Calculated properties

hexagonal Mo3Ni3Ge2Si (P-6) by PET-OMat-S (machine-learned potential) -> polycrystalline shear modulus in the Voigt-Reuss-Hill approximation 87.99 GPa, VRH Young's modulus 230.7 GPa, C11 305.4 GPa, C12 131.0 GPa, C13 171.3 GPa, C33 273.3 GPa
W4S7Se (P3m1), -3% uniaxial strain along [11-20], other dimensions held by r2SCAN -> hole effective mass m_h* harmonically averaged over directions 0.936 mₑ
orthorhombic ordered Ga0.5Al0.5N (Pmn21) by PBE -> calculated VBM–CBM gap 2.6 eV
rhombohedral NbAl5 (R-3c), on the lattice of VAl5 by PBE -> average nearest-neighbor distance 2.697 Å, average Nb-site bond length (12 nearest neighbors) 2.789 Å